pair of neutral Na and La atoms in vacuum, lowest electronic state found, relative to the separate atoms / scalar-relativistic r2SCAN (remark: not checked against measurements) / two-body interaction energy at 0.2 Å separation 10774.7 eV / two-body interaction energy at 0.25 Å separation 6638.7 eV / two-body interaction energy at 0.3 Å separation 4407.2 eV / two-body interaction energy at 0.35 Å separation 3040.8 eV / two-body interaction energy at 0.4 Å separation 2137.0 eV / two-body interaction energy at 0.45 Å separation 1540.8 eV
amorphous In-Ga-Zn oxide (In:Ga:Zn = 4:2:3), O atom (bonded to 2 In and 1 Ga; 2.86 Å from the defect) at interstitial H (charge +1; as a hydroxyl; nearest metals Ga at 2.4 Å, In at 2.7 Å, Ga at 2.8 Å, In at 2.8 Å and In at 2.8 Å) / r²SCAN (remark: not checked against measurements; a learned potential made the glass; without the cell's charged background, about 0.2 eV higher per unit of positive charge; with the core hole its sign may differ) / O 1s binding energy shift in the initial-state approximation, relative to the O mean in the pristine film -0.25 eV / initial-state O 1s core-level binding energy shift relative to the same atom in the defect-free structure 0.20 eV
3C-SiC (F-43m), Sc on Si's site, charge -1, no free-carrier scattering, 1e20 defects/cm³, 300 K, relaxation-time approximation / PBEsol (partly with r2SCAN force constants) + T-matrix and Boltzmann transport (remark: the same calculation in r2SCAN missed its lab check on dopants that give free carriers; the defect's scattering is probably a little low; may not be converged in the phonon mesh; from a small supercell, whose images affect the defect strongly) / cut-off frequency below which phonon modes account for 50% of the lattice heat conduction 2.9 THz / phonon MFP Λ at κ_cum/κ_L = 50% 890 nm
beta-Ga2O3, tantalum-on-gallium substitution (TaGa), in its lowest form at each charge / DD-r2SCAN (remark: not checked against measurements) / charge-state transition level (1+/2+) referenced to the VBM 4.47 eV / dε(+2/+1)/dP, referenced to the VBM 2 meV/GPa / pressure dependence of the (+2/+1) level depth below E_C, d(E_C − E_T)/dP 42 meV/GPa
fivefold site of GaF3(01-12), reaction Ga* + F* + CH4(g) → Ga(CH3)* + HF(g) at a top Ga atom (originally bonded to 5 F), 2.01 nm² cell / ωB97M-V//r2SCAN+rVV10 (remark: not checked against measurements; a state may be metastable) / ligand uptake energy (negative = exothermic) 1.49 eV
Ti(CH3)I3* + H* → TiI3* + CH4* on γ-TiAl(110) (Al termination) / RPBE//rev-vdW-DF2 (remark: this method puts whole depositions too far uphill) / reaction energy with each species adsorbed separately -0.38 eV
H-terminated Si0.75Ge0.25(001)-(2×1) apart from the reaction site, pseudomorphically strained to Si (−1.0%), reaction Ge2H6(g) → GeH3* + GeH3* (dissociative adsorption) at the two atoms of one dimer (bare Ge and bare Ge), 2.36 nm² cell / HSE06-D3(BJ)//r2SCAN+rVV10 (remark: r2SCAN+rVV10 missed its lab check on barriers; one random arrangement of the alloy; other bonds change too; the product isn't quite the equation's) / barrier for the reverse reaction 1.12 eV
RuSi(110) surface in the CsCl structure, terminated by Ru and Si together, with adsorbed N atoms, 0.97 nm² cell / rev-vdW-DF2 (remark: not checked against measurements; the surface itself rearranges; lies above a mixture of thinner and denser layers in rev-vdW-DF2) / integral formation energy per adsorbate at 10.3 nm⁻², referred to gaseous N2 0.03 eV / integral formation energy per adsorbate at 13.4 nm⁻², referred to gaseous N2 0.12 eV
α-cristobalite SiO2(101) with 4.9 single silanols per nm², etch step (*O)2(*S)SiF + HF(g) + H2O(g) → (*O)2SiF2 + *SH + H2O(g) (HF breaking the Si-S back bond, with H2O as the proton's relay; S in place of one of the site's O neighbours), 1.63 nm² cell / r2SCAN+rVV10 (remark: charges from the smooth valence density) / transition-state Bader charge q of the reacting silicon atom 3.20 e / transition-state Bader charge q of the reacting sulfur atom -1.12 e / transition-state Bader charge q of the reacting fluorine atom -0.85 e / transition-state Bader charge q of the reacting oxygen atom -1.22 e
reaction NbH2Cp2* → NbHCp2* + H* on Si-terminated NbSi2(10-12) / RPBE//rev-vdW-DF2 / E_TS − E_IS, with the adsorbed reactant as initial state 0.46 eV
Al(N(CH3)2)(Cp)* decomposition to Al(Cp)* and N(CH3)2* on IrAl(110) (Al/Ir-terminated) / rev-vdW-DF2 (remark: the barrier may be far too high, as the path may not begin at the reactant's lowest pose) / Al-N bond length in the transition state (breaking bond) 2.85 Å / imaginary frequency of the transition state (magnitude, rigid slab) 140 1/cm / q_ads(TS), net Bader charge 0.49 e / zero-point energy correction to the forward activation energy 0.02 eV
transformation of Br2 plus GeH2(GeH3)2 into HBr plus GeHBr(GeH3)2 under aqueous conditions, undissociated molecules at 1 mol/L in pure water, no explicit solvent / r2SCAN-D4/SMD//B3LYP-D4 (remark: checked against only a few measurements) / ΔG at 25 °C -189.7 kJ mol⁻¹
single Pd adatom at a close-packed step on the W(110) surface / transition-state theory on PBEsol with r2SCAN+rVV10's prefactor (remark: the same calculation in r2SCAN+rVV10 missed its lab check on barriers) / Γ_hop per path for step descent at 25 °C 0.073 s⁻¹ / Γ_hop per path for step descent at 100 °C 33 s⁻¹ / Γ_hop per path for step descent at 250 °C 35000 s⁻¹ / Γ_hop per path for step descent at 400 °C 1.7e+06 s⁻¹
amorphous HfO2 film surface with an areal OH density of 6.7/nm², reaction O-H* + butanal → O-(butanal·H)*, 1.19 nm² cell, gas at 10 Pa / transition-state theory on rev-vdW-DF2//r2SCAN+rVV10 (remark: this method missed its lab check on sticking probabilities; one patch of a glass that a learned potential made; other bonds change too; with estimated vibrations) / log10[k(250 °C)/s⁻¹] for the adsorbed precursor state reacting 5.6
c-BN, carbon-on-nitrogen substitution (CN), charge -1, atom: B with 1 C at 1.55 Å and 3 N at 1.59 Å, 1.6 Å from the defect / PBEsol ΔSCF on r2SCAN geometries (remark: such values missed their lab check, which had only other elements) / B 1s core-level shift relative to the perfect crystal -1.96 eV
pyridine adsorbed on TiN(111), with a full layer of O in the places of the next N, and H on one O in three, coverage 1.08 per nm², intact / rev-vdW-DF2 (remark: not checked against measurements; an idealized termination) / adsorption energy (negative if bound) -0.78 eV
InGaZnO4 (P2/m), oxygen divacancy (VO–VO), with its cations ordered, in its lowest form at each charge / DD-r2SCAN (remark: its two charges lie on unlike sites or axes; not checked against measurements) / charge-state transition level (0/2+) referenced to the VBM 3.44 eV / dε(+2/0)/dP, referenced to the VBM -52 meV/GPa / pressure dependence of the (+2/0) level depth below E_C, d(E_C − E_T)/dP 75 meV/GPa
MoO2(NH3)Br2* decomposition to MoO2(NH3)Br* + Br* over Mo/N-terminated β-Mo2N(001) / RPBE//rev-vdW-DF2 (remark: further bonds break past the saddle) / E_TS − E_IS, with the adsorbed reactant as initial state 0.56 eV
pair of neutral Si and Cu atoms in vacuum, lowest electronic state found, relative to the separate atoms / scalar-relativistic Hartree-Fock (remark: not checked against measurements) / two-body interaction energy at 0.5 Å separation 790.7 eV / two-body interaction energy at 0.6 Å separation 459.6 eV / two-body interaction energy at 0.7 Å separation 270.8 eV / two-body interaction energy at 0.8 Å separation 155.0 eV / two-body interaction energy at 0.9 Å separation 90.87 eV / two-body interaction energy at 1 Å separation 55.15 eV
anatase TiO2 with 2 In for Ti and 2 interstitial H in 8 formula units, lowest arrangement found, stress-free, space group P1 / r2SCAN+rVV10 (remark: not checked against measurements) / average bond length at the Ti sites 1.938 Å / effective number of nearest neighbors around Ti 5.6 / average bond length at the In sites 2.140 Å / effective number of nearest neighbors around In 5.8 / average bond length at the H sites 0.996 Å / effective number of nearest neighbors around H 1
amorphous Al2O3 film surface with an areal OH density of 7.2/nm², reaction O-H* + Zr(NMe2)4 → O-Zr(NMe2)3* + HNMe2 (Zr(NMe2)4 = tetrakis(dimethylamido)zirconium), 1.11 nm² cell, gas at 10 Pa / transition-state theory on optB88-vdW//r2SCAN+rVV10 (remark: r2SCAN+rVV10 missed its lab check on sticking probabilities; crowded by its periodic images; one patch of a glass that a learned potential made; the slab has a lower form) / base-10 logarithm of the reverse rate coefficient in s⁻¹ at 250 °C 4.9 / log10 of the reactive sticking probability at 250 °C 0.0
a-InGaZnO (In:Ga:Zn = 3:2:1), O atom (neighbours Ga at 1.85 Å (which has 3 O), In at 2.10 Å (5 O), In at 2.14 Å (5 O); 2.1 Å from the defect) at an O vacancy (charge +1; the missing O was bonded to 3 In and 1 Ga; nearest metals Ga at 1.5 Å, In at 1.9 Å, In at 2.3 Å, In at 2.9 Å and Ga at 3.7 Å) / LAK on r2SCAN geometries (remark: a learned potential made the glass; this form is never the stable one in HSE06) / site-projected s spin magnetisation (PAW sphere) 0.006 electrons / p contribution to the atom's net spin in its projector augmented-wave (PAW) sphere 0.056 electrons
clean copper (111) surface, ordered monolayer of the thiol C11H25NS (R-SH → RS* + ½ H2, R = 11-aminoundecyl), 5.21 molecules per nm², 2 per cell / BEEF-vdW on rev-vdW-DF2 geometries (remark: not checked against measurements) / substrate work function before coating 4.99 eV
elementary step CHNH2* + * → NH2* + CH* on Al-terminated Al3Ti(110) / harmonic transition-state theory on optB88-vdW//rev-vdW-DF2 (remark: the same calculation in rev-vdW-DF2 missed its lab check on barriers) / log₁₀ of the forward rate constant k_f (s⁻¹) at 200 °C 8.7 / log₁₀ of the forward rate constant k_f (s⁻¹) at 300 °C 9.6 / log₁₀ of the forward rate constant k_f (s⁻¹) at 400 °C 10.2 / 300 °C reverse rate constant per site at unit coverages, log10(k/s⁻¹) -2.3
gas-phase dissociation HfF4(CO)⁺ (in loosely held pieces) → HfF3(CO) + F⁺ / ωB97M-V//ωB97X-D3(BJ) (remark: not checked against measurements; DFT may falsely share the charge between the ion's pieces) / dissociation energy (T = 0 K) 11.62 eV
the aqueous equilibrium [Cu(NH3)3]⁺ + NH3 ⇌ [Cu(NH3)4]⁺ / LC-ωPBE-D3(BJ)/SMD//B3LYP-D4 with no outer waters (remark: the same calculation in ωB97M-V/SMD missed its lab check; the method's mean absolute error on like measurements is 8.8 log units) / log₁₀ K_bind (25 °C) -1.4
a-InGaZnO (In:Ga:Zn = 2:1:2), O atom (bonded to 2 In, 1 Ga and 1 Zn; 3.98 Å from the defect) at interstitial H (charge -1; as H on metal; nearest metals In at 1.9 Å, In at 2.0 Å, Zn at 3.1 Å, Zn at 3.2 Å and In at 3.3 Å) / LAK on r2SCAN geometries (remark: such values missed their lab check; a learned potential made the glass; the structure isn't a minimum in HSE06; usually not the lowest form at this charge) / ¹⁷O quadrupolar coupling constant C_Q -1.45 MHz
a-InGaZnO (In:Ga:Zn = 2:3:1), O atom (bonded to 1 In and 2 Ga; 2.71 Å from the defect) at an O vacancy holding one H (charge +1; as H on metal; the missing O was bonded to 2 In and 1 Ga; nearest metals Ga at 1.7 Å, In at 2.1 Å, In at 3.3 Å, In at 3.5 Å and Ga at 3.6 Å) / LAK on r2SCAN geometries (remark: such values missed their lab check; a learned potential made the glass) / ¹⁷O quadrupolar coupling constant C_Q 4.79 MHz
free-standing HfO2 slab (parent phase: tetragonal P42/nmc, orientation: (101), cation layers: 6), indexed on a 3.6 × 3.6 × 5.2 Å cell, 1×2 cell, bare, doped with 2 Y for Hf and 1 O vacancy per 89 Å² cell, dopants in the middle layers / r2SCAN+rVV10 (remark: not checked against measurements; the doped film is only metastable) / doping reaction energy (reactant: bixbyite Y2O3, by-product: monoclinic HfO2) -0.173 eV per Y / magnitude of the doping-induced change in the vacuum-level step 0.19 eV
amorphous In-Zn-O with In:Zn = 1:3, O atom (bonded to 4 Zn at 1.97 to 2.02 Å), defect-free, quenched sample 3 / LAK on r2SCAN geometries (remark: such values missed their lab check; a learned potential made the glass) / ¹⁷O quadrupolar coupling constant C_Q -2.14 MHz
gaseous Mo(C2H4)(CO), name: carbonyl(ethylene)molybdenum / r2SCAN-D4//ωB97X-D3(BJ) (remark: not checked against measurements; a ground state's spin is unsure) / vertical ionization energy 7.38 eV / first adiabatic ionization energy 6.80 eV / vertical electron affinity EA_v 0.61 eV / adiabatic EA 0.86 eV / anion vertical electron detachment energy (VEDE) 1.19 eV
Ru(0001), with a full layer of H in fcc hollows, F atom (in HF, which has no bond to the surface; bonded to H) of reacted atomic F (turned into HF (with H from the slab, with no bond to the surface)), coverage 0.99 per nm² / RPBE ΔSCF on r2SCAN+rVV10 geometries (remark: its lab check passed, but had no case like this; other products may be lower; a charge-transfer final state, so the main line may lie higher) / binding energy E_b of the fluorine 1s level with respect to the Fermi energy after calibration to one experimental line 684.92 eV